{"formula": "SiMe2Cl2 adsorbed on amorphous Al2O3 with 7.2 OH per nm²", "case": "molecularly adsorbed at 0.90 per nm²", "xc": "r2SCAN+rVV10", "remark": "one small patch, and a learned potential made the glass; the surface is metastable, as it has a lower form; at best metastable, as a reacted form is lower in r2SCAN+rVV10", "sum of the net atomic Bader charges over the adsorbate [e]": 0.00, "vacuum-level change caused by the adsorbate [eV]": -0.24}
{"formula": "amorphous In-Zn mixed oxide with a molar In-to-Zn ratio of 1:3", "case": "O atom (bonded to 4 Zn at 1.92 to 2.04 Å), defect-free, melt-quenched sample 1", "xc": "r2SCAN with semicore states", "remark": "such values missed their lab check; a learned potential made the glass", "C_Q(¹⁷O) [MHz]": -1.44}
{"formula": "*Al(CH₃CH(CH₂)CH₃)2Cl → *Al(CH₃CH(CH₂)CH₃)2 + *Cl on γ-TiAl(110) (Al-terminated)", "xc": "RPBE//rev-vdW-DF2", "E_TS − E_IS, with the adsorbed reactant as initial state [eV]": 0.15, "transition-state energy referenced to the vapor-phase reactant [eV]": 0.05}
{"formula": "crystalline Si₃Ge (P-4m2) with 7.5×10²⁰ cm⁻³ of As impurities at 2.08% Si-site occupancy", "case": "ordered alloy, periodic array of neutral dopants, site beside 2 Si and 2 Ge, at the undoped r2SCAN lattice, site symmetry mm2, no spin-orbit coupling", "xc": "HSE06 on r2SCAN geometries", "remark": "not checked against measurements; another form is close in energy, and other methods may prefer it", "Fermi-surface band velocity as a fraction of the undoped band's, corrected for folding by the dopant superlattice": 0.99, "unfolded spectral weight at the Fermi level [%]": 92, "relative As weight in the band's Fermi-surface states [%]": 5.0, "fraction of the band on the replaced host atom prior to doping, at the Fermi surface [%]": 1.5}
{"formula": "pair of neutral Ti atoms in vacuum", "case": "lowest-energy state found, zero impact parameter, as a function of c.m. collision energy", "xc": "scalar-relativistic MP2", "remark": "not checked against measurements", "minimum internuclear distance at a collision energy of 100 eV [angstrom]": 0.906, "minimum internuclear distance at a collision energy of 300 eV [angstrom]": 0.694, "minimum internuclear distance at a collision energy of 1000 eV [angstrom]": 0.4899, "minimum internuclear distance at a collision energy of 3000 eV [angstrom]": 0.3281}
{"formula": "Ta", "sg": "Im3̄m", "case": "shear plane (110), shear direction [11̄0], remaining stresses zero", "xc": "DFT-r2SCAN", "strain energy at 11.2% shear strain [meV atom⁻¹]": 35.1, "strain energy at 11.8% shear strain [meV atom⁻¹]": 38.7, "strain energy at 14% shear strain [meV atom⁻¹]": 49.4}
{"formula": "Ni at the coincidence interface of Rh(111) with O-terminated α-quartz SiO2(0001)", "case": "one solute atom per 0.81 nm², matched at 13:4 surface cells, rotated by 13.9°, SiO2 strained by -1.5% and -1.5%", "xc": "DFT-r2SCAN", "remark": "not checked against measurements; an idealized interface, with no sites tried inside the SiO2", "segregation energy at the most stable site, relative to a substitutional site in bulk Rh (negative = favorable segregation) [eV]": -0.50}
{"formula": "Si₂₇C₁₈O₄₅H₅₄ model of organosilicate glass (SiCOH) with a methyl-to-silicon ratio of 2:3", "case": "one HCl molecule, bottleneck geometry for a single cell: centre to nearest atom of the empty glass 1.64 Å, shortest guest–glass separation H···O 1.78 Å", "xc": "transition-state theory on r2SCAN+rVV10", "remark": "not checked against measurements; the glass is a bond-switching model; may hold only below about 10^5 Pa; what the saddle joins is unconfirmed; one of the path's saddles is unconfirmed, so the barrier may be too low; a lower path may be missing; the top is approximate, as no saddle converged; uncertain by an order of magnitude or more; a real film may be far more permeable", "log10 permeability coefficient (mol m⁻¹ s⁻¹ Pa⁻¹) for that cell at 25 °C, dilute gas": -17.5}
{"formula": "alpha-quartz SiO₂", "case": "C-Cu pair (C_Si–Cuᵢ), charge +2, spin 1/2, about C1 symmetry, nucleus: O with 2 Si at 1.63 to 1.65 Å, 2.41 Å from the atom with the most spin", "xc": "DD-PBE0 on HSE06 geometries", "¹⁷O Fermi contact term [MHz]": -13.9, "¹⁷O dipolar hyperfine coupling T (A∥ = a_iso + 2T) [MHz]": -3.96, "¹⁷O quadrupolar coupling constant C_Q [MHz]": -4.82, "integrated spin magnetization in the atom's Voronoi volume [electrons]": 0.018}
{"formula": "amorphous indium gallium zinc oxide with an atomic ratio of In:Ga:Zn = 10:1:1", "case": "Zn atom (bonded to 5 O; 2.34 Å from the defect) at an O vacancy holding two H (charge +2; as one H on metal and a hydroxyl; the missing O was bonded to 2 In, 1 Ga and 1 Zn; nearest metals In at 2.1 Å, Zn at 2.2 Å, In at 2.2 Å, Ga at 2.4 Å and Ga at 3.7 Å)", "xc": "HSE06 on r2SCAN geometries", "remark": "such values missed their lab check; a learned potential made the glass", "C_Q(⁶⁷Zn) [MHz]": 10.6}
{"formula": "the first intermediate in the aqueous cleavage of the Si-O bond of Si(OH)3-OSiH3 (a cluster model of SiO2) by HF with H3PO4", "case": "3 further explicit waters, etchant at 1 mol/L, its parts already together, associative path; at this point: adduct", "xc": "ωB97M-V/SMD//B3LYP-D4", "Wiberg index of the scissile Si–O bond to the leaving group": 0.50, "IAO partial charge of the central Si [e]": 1.91, "IAO charge on the leaving O [e]": -1.00, "Si-F WBO (newly formed bond)": 0.50}
{"formula": "carbon-depositing step CH₃C* → CH₃* + C* on silicon-terminated CoSi₂(111)", "xc": "optB88-vdW//rev-vdW-DF2", "remark": "the same calculation in rev-vdW-DF2 missed its lab check; the surface itself rearranges", "E_TS − E_IS, with the adsorbed reactant as initial state [eV]": 2.04}
{"formula": "CH₂CHCHCHCCH(ads) on Al-terminated CuAl₂(001), θ phase", "xc": "r2SCAN+rVV10//rev-vdW-DF2", "remark": "the same calculation in rev-vdW-DF2 missed its lab check on binding energies", "ΔG of adsorption at 200 °C and a pressure of 10 Pa, harmonic adsorbate model [eV]": -2.04, "ΔG of adsorption at 300 °C and a pressure of 10 Pa, harmonic adsorbate model [eV]": -1.71, "ΔG of adsorption at 400 °C and a pressure of 10 Pa, harmonic adsorbate model [eV]": -1.39}
{"formula": "Σ5 (11 7 0)/(13 1 0)[001] asymmetric tilt grain boundary in bcc Mo", "xc": "DFT-PBEsol", "remark": "not checked against measurements", "interfacial work of separation [J/m2]": 4.97}
{"formula": "polar Pca2₁ HfO₂ containing Ba on 3.12% of cation sites together with compensating O-site vacancies on 1.56% of O sites", "case": "(001) thin film, in-plane biaxial strain -2%, one Hf₃₁BaO₆₃ quasirandom supercell, homogeneous ferroelectric switching along the polar/spacer layer-exchange path", "xc": "DFT-r2SCAN", "remark": "not checked against measurements", "barrier height for polarization switching [meV per formula unit]": 99.3, "E_reversed − E_initial (dopants fixed in place) [meV per formula unit]": 37.9, "P_s = ΔP/2 along the c axis [μC cm⁻²]": 53.8}
{"formula": "(0001) face of beta-Si₃N₄ bearing 6.0 chlorine atoms and 6.0 NH groups per square nanometer", "case": "etch step (*N)2(*NH)SiCl + HF(g) → (*N)2(*NH)SiF + HCl(g) (HF replacing Cl), cell area 1.50 nm²", "xc": "transition-state theory on r2SCAN+rVV10", "remark": "this method missed its lab check on barriers", "log10(r/s⁻¹) for barrier crossing per vacant site from the gas at 1 Torr and 25 °C": -21.6, "log10(r/s⁻¹) for barrier crossing per vacant site from the gas at 1 Torr and 250 °C": -11.2, "log10(r/s⁻¹) for barrier crossing per vacant site from the gas at 1 Torr and 600 °C": -5.6, "decadic logarithm of the barrier-crossing rate constant in s⁻¹ from the adsorbed state at 25 °C": -15.7, "decadic logarithm of the barrier-crossing rate constant in s⁻¹ from the adsorbed state at 250 °C": -4.3}